Simulation summary

PBEsol run on BaSrTi2O6 [R3m] finished: unit-cell parameter a = 5.570 angstrom, length of lattice vector c = 13.68 angstrom
r2SCAN+D4 run on Sb2SSeTe [#160], isolated sheet, 3 layers (remark: doubtful) finished: electron affinity = 4.45 eV
r2SCAN run on rhombohedral CsGeBr3 finished: formation energy per atom = -1.36 eV per atom
RPBE+D3 run on AuLiGa [#216], (110)-oriented surface, 14.9 Å film finished: workfunction = 3.16 eV
PBE run on brucite-type H2CdO2, aluminum-for-cadmium substitution (Al_Cd), under +1% of biaxial strain in the (0001) plane (on the ordered crystal's own axes), 1 in 6 (remark: doubtful: it includes the strain energy of another functional's geometry) finished: ΔE_sub = -2.79 eV
vdW-DF-C09 run on B1 YN, (110)-oriented surface, 10.4 Å film (remark: doubtful: it includes the strain energy of another functional's geometry) finished: specific surface energy = 2.58 J m-2
HSE06@PBE run on wulfenite (PbMoO4) [#88] finished: theoretical Eg = 4.17 eV
EAM (force field) run on PtAl [#123] (remark: doubtful: it relaxed to a cell whose proportions differ from the given one's by over 8%) finished: cell volume per atom = 15.6 Å^3/atom
PBEsol run on rock-salt YSb, (001)-oriented surface, 12.2 Å film finished: specific surface energy = 0.64 J m-2
PBE+D3(BJ) run on HfTaSe2Te2 [#6] finished: formation energy per atom = -0.79 eV per atom
HSE06@PBE run on BiAsSeTe2 [#160], isolated sheet, 2 layers (remark: doubtful) finished: VBM depth below vacuum = 4.91 eV
PBEsol run on CuBiOTe [#129], (100)-oriented surface, 8.0 Å film finished: specific surface energy = 0.41 J m-2
HSE06+D3(BJ)-ATM run on NbBr4 [#12] finished: theoretical Eg = 1.75 eV
r2SCAN+rVV10 run on Zr3CN2 [#164], neutral missing nitrogen atom (v_N), 24-atom cell finished: N(E) within ~0.4 eV of EF = 0.294 states/eV per atom
LAK run on Al3PSb2 [#44], (100)-oriented surface, 10.5 Å film (remark: doubtful: it includes the strain energy of another functional's geometry) finished: specific surface energy = 0.71 J m-2
PBE run on LaTaO4 [#119], (100)-oriented surface, 8.0 Å film finished: specific surface energy = 0.39 J m-2
LDA run on orthorhombic MgSiN2, (010)-oriented surface, 9.7 Å film (remark: doubtful: it includes the strain energy of another functional's geometry) finished: specific surface energy = 2.34 J m-2
r2SCAN run on In3Ga2AlN6 [Cm], Si substituting for Ga (site 1 of 2), 1 in 6 finished: theoretical widest gap in the density of states around EF = 1.063 eV, theoretical highest occupied to lowest unoccupied eigenvalue gap = 0.000 eV
PW91 run on NaLiTaNbO6 [R3] (remark: doubtful) finished: hole eff. mass (directional harmonic avg.) = 2.432 m0
r2SCAN+rVV10 run on ordered CdCl1.5Br0.5 [#156] finished: theoretical Eg = 3.42 eV
LDA run on ZrTiSi2 [Pmc21], (010) surface, 10.3 Å film finished: workfunction = 3.98 eV
PBE run on Co2ZrSi2 [#139] finished: theoretical Eg = 0.00 eV
PBEsol run on RbAu [Pm-3m], Pt substituting for Au, 12.5% Pt finished: unit-cell parameter a = 4.002 angstrom, ⟨d⟩ from the doped site to its 8 NNs = 3.446 angstrom, relative change in mean atomic volume = -1.992 %
PET-MAD-S 1.6 (machine-learned potential) run on Be4Zn6Se3STe6 [#6] finished: bulk modulus B0 = 55 GPa
PBE+D3 run on Hg2ZnTe3 [#44], (010)-oriented surface, 6.9 Å film finished: electron affinity = 3.48 eV
PBEsol run on AlPb3 [#221] finished: isotropic aggregate VP = 2.474 km s⁻¹, aggregate shear-wave velocity VS = 0.963 km s⁻¹, Debye temperature (elastic) = 107.5 K
PBE run on Pt5TlSi [#123], under +2.25% of biaxial strain in the (001) plane (on the ordered crystal's own axes) finished: N(E) within ~0.4 eV of EF = 0.455 states/eV per atom
PBE run on ordered Ge0.25Si0.75 [#156], under -1.5% of biaxial strain in the (0001) plane finished: theoretical widest gap in the density of states around EF = 0.369 eV, theoretical highest occupied to lowest unoccupied eigenvalue gap = 0.369 eV
PBE+D3(BJ) run on TiSn3S5Se3 [P3m1], neutral O interstitial, 36-atom cell finished: maximum atomic displacement in the host lattice = 1.223 angstrom
PBE run on CuGaS2 [#156], neutral missing sulfur atom (v_S) (next to 3 Cu and 1 Ga), under -4.5% of biaxial strain in the (0001) plane, 36-atom cell, from the pure elements (remark: doubtful) finished: formation enthalpy = 0.59 eV
r2SCAN run on ordered Ge0.625Si0.375 [#156], neutral interstitial krypton (Kr_i), 32-atom cell finished: maximum atomic displacement in the host lattice = 2.459 angstrom
r2SCAN run on La2ScTiO6 [#87] finished: cell volume per atom = 12.7 Å^3/atom